DFT results

| crystal | symmetry | method | remark | energy of formation [eV/atom] |
|---|---|---|---|---|
| Ca2NiCu | No. 38 | HSE06 | - | -0.08 |
| Na2VI3F | No. 71 | PBEsol | - | -1.34 |
| ordered Mg0.5Zn0.5Se | No. 33 | r2SCAN+D3(BJ) | doubtful: it includes the strain energy of another functional's geometry | -1.13 |
| Rb3TlCl4 | No. 139 | r2SCAN+SOC | - | -1.94 |
| InBiTe2 | R3m | LDA | doubtful: it includes the strain energy of another functional's geometry | -0.14 |
| TiIrRhCu | F-43m | rMS-RPBEl | - | -0.50 |
| V5Ge | No. 65 | SCAN+rVV10 | doubtful: it includes the strain energy of another functional's geometry | -0.25 |
| Ba2CuPdSn6 | No. 38 | optB88-vdW | doubtful: it includes the strain energy of another functional's geometry | -0.56 |
| ZrSn3Te5Se3 | No. 1 | HSE06 | doubtful: it includes the strain energy of another functional's geometry | -0.37 |
| Sr3ZnGe3Si2 | No. 189 | r2SCAN | - | -0.31 |
| NbSi | No. 62 | HSE06 | doubtful: it includes the strain energy of another functional's geometry | -0.64 |
| ordered In0.8Al0.2As0.2Sb0.8 | No. 160 | r2SCAN | - | -0.26 |
| Zr4GaSiC2 | P-6m2 | HSE06 | - | -0.88 |
| AgCu2Sn | No. 38 | r2SCAN | - | 0.10 |
| Sc2AsTe | No. 166 | PBEsol | - | -1.37 |
| InBiSe2 | No. 160 | r2SCAN+SOC | - | -0.34 |